{"compound": "AuSbTe2", "space_group": "R-3m", "method": "r²SCAN+rVV10", "mean net atomic charge of Au from Bader analysis [e]": -0.24, "mean net atomic charge of Sb from Bader analysis [e]": 0.41, "mean net atomic charge of Te from Bader analysis [e]": -0.09}
{"compound": "Ag6AlY2", "space_group": "P-3m1", "method": "DFT (r2SCAN)", "PDOS(E_F) of yttrium 4d orbitals per eV per atom of Y": 0.83, "PDOS(E_F) of silver 4d orbitals per eV per atom of Ag": 0.047, "PDOS(E_F) of aluminum 3p orbitals per eV per atom of Al": 0.41}
{"compound": "Ag5Cu", "space_group": "Cm", "method": "DFT (r2SCAN)", "imaginary dielectric function ε_2 (interband only) at 0.5 eV": 16, "imaginary dielectric function ε_2 (interband only) at 0.75 eV": 4.0, "imaginary dielectric function ε_2 (interband only) at 1 eV": 1.8, "imaginary dielectric function ε_2 (interband only) at 1.25 eV": 1.4, "imaginary dielectric function ε_2 (interband only) at 1.5 eV": 1.7, "imaginary dielectric function ε_2 (interband only) at 2 eV": 2.6}
{"compound": "Ba8Pt3Ag2", "space_group": "C2/m", "method": "DFT (r2SCAN)", "ΔE_f [eV/atom]": -0.54}